First-principles data

compound & system & method & remark & result \\
\hline
a-GaZnO (Ga:Zn = 1:1) & O atom (bonded to 2 Ga and 1 Zn; 3.81 Å from the defect) at interstitial H (charge +1; as a hydroxyl; nearest metals Ga at 2.4 Å, Ga at 2.4 Å, Ga at 2.9 Å, Ga at 3.1 Å and Ga at 3.7 Å) & r2SCAN meta-GGA & not checked against measurements; a learned potential made the glass; without the cell's charged background, about 0.2 eV higher per unit of positive charge; with the core hole its sign may differ & initial-state O 1s binding-energy shift (relative to its element's mean in the defect-free film) 0.38 eV; initial-state O 1s binding-energy shift (relative to the same atom without the defect) 0.04 eV \\
NH4⁺-assisted Si–O cleavage by aqueous HF2⁻ in the SiF3-OSiH3 model of SiO2 & 3 further explicit waters, etchant at 1 mol/L, its parts already together, associative path & B3LYP-D4/C-PCM & this method missed its lab check & Gibbs energy rise at 25 °C (between the two points that set ωB97M-V's barrier) 30.3 kJ/mol \\
amorphous SiO2 with 1.4 free OH per nm² & etch step (*O)2SiF2 + HCl(g) → (*O)SiClF2 + *OH (HCl breaking the Si-O back bond; once the site has reacted with 1 HF), at the Si that starts bonded to F at 1.58, F at 1.58, O at 1.59 and O at 1.60 Å, whose 1.60 Å bond breaks, 1.45 nm² cell & transition-state theory on HSE06-D3(BJ)//r²SCAN+rVV10 with a CCSD(T) cluster correction & r2SCAN+rVV10 missed its lab check on barriers; one patch of a glass that a learned potential made; one site of one small amorphous model; the surface is metastable, as it has a lower form & log10 of the rate of crossing the barrier in s⁻¹ (from the gas at 1 Torr, per free site, 25 °C) -16.3; log10 of the rate of crossing the barrier in s⁻¹ (from the gas at 1 Torr, per free site, 250 °C) -8.3; log10 of the rate of crossing the barrier in s⁻¹ (from the gas at 1 Torr, per free site, 600 °C) -4.0; log10 of the rate constant of crossing the barrier in s⁻¹ (from the adsorbed state, 25 °C) -12.0; log10 of the rate constant of crossing the barrier in s⁻¹ (from the adsorbed state, 250 °C) -2.0; log10 of the rate constant of crossing the barrier in s⁻¹ (from the adsorbed state, 600 °C) 3.3 \\
binding of F⁻ to [ScF5(H2O)]²⁻ in water to give [ScF6]³⁻ and H2O & - & r²SCAN-D4/SMD//B3LYP-D4 with 12 explicit outer waters & the same calculation in ωB97M-V/SMD missed its lab check; the method's mean absolute error on like measurements is 1.9 log units & log10 of the binding constant at 25 °C -3.4 \\